Simulation summary

With r²SCAN+D3(BJ), we obtain for C5H8NO3PS [P21/c] (at 4.5 GPa) a lowest optical phonon at the zone centre (negative if imaginary) of 61.69 cm⁻¹.

Calculations on Ca2BiNbO6 [C2/m] with SevenNet-0 (machine-learned potential) yield a volume of 14.4 Å³ per atom.

With PET-OMat-S (machine-learned potential), we obtain for orthorhombic RhCu2Al4 [Cmmm, No. 65] (+1% (001) biaxial strain) a volume of 14.7 Å³ per atom.

With SevenNet-l3i5 (machine-learned potential), we obtain for rhombohedral Sc3C [R-3c, No. 167] a bulk modulus of 81 GPa.

With r2SCAN meta-GGA, we obtain for monoclinic NiVO4 [P2/c, No. 13] (-0.75% uniaxial strain parallel to [010]) a density of states within about 0.4 eV of the Fermi level of 0.292 states/eV per atom, a spin polarisation near the Fermi level of 80.46 %, a largest spin moment on one atom of 0.918 μB, an energy relative to the unstrained cell of 0.341 meV/atom and a uniaxial stress, positive in tension of -1.649 GPa.

With SevenNet-l3i5 (machine-learned potential), we obtain for Cu2MgGeS2Te2 [C2] a bulk modulus of 59 GPa.

Calculations on rhombohedral KIrF6 [R-3m, No. 166] with DFT (PBEsol) yield a volume of 15.2 Å³ per atom.

With HSEsol, we obtain for MgZr2Pt9 [P4/mmm] (+1% biaxial strain in the (110) plane) a volume of 15.6 Å³ per atom.

Calculations on orthorhombic Cd3ZnSe3Te [Pmm2, No. 25] with DFT (PBEsol) yield a shear modulus (Hill average) of 17.04 GPa, a Young's modulus (Hill average) of 46.07 GPa, a Poisson's ratio (Hill average) of 0.351, a longitudinal speed of sound in a polycrystal of 3.625 km/s and a transverse speed of sound in a polycrystal of 1.735 km/s.

Calculations on monoclinic CuMoSe3Te [Pm, No. 6] with HSE06 hybrid DFT yield a calculated band gap of 0.00 eV.

Calculations on Ni2Se3S [C2/m] with r²SCAN+D3(BJ) yield a volume of 17.2 Å³ per atom.

With RPA@r²SCAN, we obtain for TiC [P63/mmc] an energy relative to the rocksalt structure of 428.2 meV/atom.

With DFT (PBEsol), we obtain for rhombohedral HfTaV2O6 [R3, No. 146] (at the lattice parameters of TiTaV2O6) a density of states within about 0.2 eV of the Fermi level of 0.402 states/eV per atom, a spin polarisation near the Fermi level of 50.54 % and a largest spin moment on one atom of 1.667 μB.

With HSE06 hybrid DFT, we obtain for orthorhombic SrNb6O16 [Amm2, No. 38] a mean electron mass of 0.60 electron masses.

With r²SCAN+rVV10, we obtain for HfSnZnN [Cmcm] a volume of 18.2 Å³ per atom.

Calculations on hexagonal V3Al [P63/mmc, No. 194] with SOGGA yield a volume of 13.6 Å³ per atom.

Calculations on W2CoAl3 [R-3m] (+3% biaxial strain in the (0001) plane, other dimensions held) with BLYP yield a calculated band gap of 0.00 eV.

With SevenNet-0 (machine-learned potential), we obtain for Ga2Si2O7 [C2/m] (remark: without LO-TO splitting) a top optical phonon of 1169 cm⁻¹.

Calculations on rhombohedral VMnCo4Ga2 [R3m, No. 160] (R3m-type order, 25% pairs of dissimilar atoms) with r2SCAN meta-GGA yield an energy of formation of -0.25 eV per atom.

Calculations on Ca2RuO4 [I4/mmm] with HSE06 hybrid DFT (remark: doubtful: it includes the strain energy of another functional's geometry) yield an energy of formation of -2.11 eV per atom.

Calculations on tetragonal Pb4MnSe4Te [I-4, No. 82] with DFT (PBEsol) yield a lowest optical phonon at the zone centre (negative if imaginary) of 24.44 cm⁻¹.

With DFT (PBEsol), we obtain for hexagonal Ti4AuC2As [P-6m2, No. 187] (+1.5% uniaxial strain parallel to [11-20]) a density of states within about 0.2 eV of the Fermi level of 0.660 states/eV per atom, an energy relative to the unstrained cell of 0.381 meV/atom and a uniaxial stress, positive in tension of 1.503 GPa.

With HSE06 hybrid DFT, we obtain for triclinic InGa3Al2As2Sb4 [P1, No. 1] (-1% uniaxial strain parallel to [010]) a calculated band gap of 1.07 eV.

Calculations on tetragonal Rb2TaSBr5 [I4mm, No. 107] (at the lattice parameters of Cs2TaSBr5) with EV93 (remark: doubtful) yield a hole mass (harmonic mean over directions) of 1.902 m_e.

Calculations on CrBrI2 [Ama2] with HSE06 hybrid DFT (remark: not the ground state; doubtful: it includes the strain energy of another functional's geometry) yield an energy of formation of -0.87 eV per atom.

With r2SCAN meta-GGA, we obtain for rhombohedral HgZn6Te7 [R3m, No. 160] a volume of 29.5 Å³ per atom.

With PET-OMAD-S+D3(BJ) (machine-learned potential), we obtain for monoclinic C29H23OP [Cc, No. 9] (external pressure of 1 GPa) (remark: without LO-TO splitting) a top optical phonon of 3137 cm⁻¹.

With DFT (PBEsol), we obtain for NiAs-type BaO (-3% (10-10) biaxial strain) a mean electron mass of 0.52 electron masses. As measured, unstrained BaO (phase not stated) has an electron mass of 0.86 m_e (500 to 700 K, polaron, Hall mobility).

Calculations on tetragonal rutile SnO2 (+0.8% uniaxial strain parallel to [110]) with rigid-ion Morse (force field) yield an energy relative to the unstrained cell of 0.909 meV/atom and a uniaxial stress, positive in tension of 3.019 GPa.

Calculations on monoclinic ZrVSe4 [P2/m, No. 10] with PBEsol+SOC yield a density of states within about 0.2 eV of the Fermi level of 0.574 states/eV per atom, a largest spin moment on one atom of 1.217 μB and a largest orbital moment on one atom, in size of 0.027 μB.

With PET-OMAD-S (machine-learned potential), we obtain for triclinic GaAlSTeSe [P1, No. 1] (P1-type order, 43% pairs of dissimilar atoms) an energy relative to the P1 order with 71% unlike pairs of 4.659 meV/atom.

With HSE06 hybrid DFT, we obtain for monoclinic Au3AlSbAs [P21/m, No. 11] (remark: doubtful: it includes the strain energy of another functional's geometry) an energy of formation of -0.04 eV per atom.